Simulation summary

Crystal	Space group	System	Method	Remark	Result
MnNi$_{6}$	C2/m, monoclinic	-	HSE06	doubtful: it includes the strain energy of another functional's geometry	formation enthalpy -0.06 eV atom⁻¹
Ba$_{2}$BiBr	R$\bar{3}$m, rhombohedral	(0001) biaxial strain, ε = -2%	TASK	-	calculated bandgap 1.90 eV
Al$_{4}$As$_{3}$Bi$_{3}$In$_{2}$	P3m1, trigonal	using the In$_{2}$Al$_{4}$As$_{3}$Sb$_{3}$ cell parameters	PBEsol	-	elastic stiffness c44 20.20 GPa; Poisson's ratio (Hill) 0.324; v$_{L}$ (polycrystal) 3.996 km/s; polycrystalline shear wave velocity 2.041 km/s; θ$_{D}$^el 225.2 K
CoHfMnRh	F$\bar{4}$3m, cubic	-	r²SCAN+SOC	-	calculated bandgap 0.00 eV
GaInLa$_{2}$	P4/mmm, tetragonal	-	PBEsol+SOC	-	density of states N(E) averaged over approximately E$_{F}$ ± 0.2 eV 0.608 states/eV per atom
Si$_{2}$Sn$_{3}$	R$\bar{3}$m, rhombohedral	-	r²SCAN	-	density of states N(E) averaged over approximately E$_{F}$ ± 0.2 eV 0.029 states/eV per atom
CuMg$_{4}$Pd$_{3}$	Fmmm, orthorhombic	-	PET-MAD-S 1.6 (machine-learned potential)	-	average volume per atom 15.5 A^3/atom
Mo$_{2}$Se$_{3}$Te$_{3}$Ti	Cm, monoclinic	-	r²SCAN+rVV10	-	formation enthalpy -0.63 eV atom⁻¹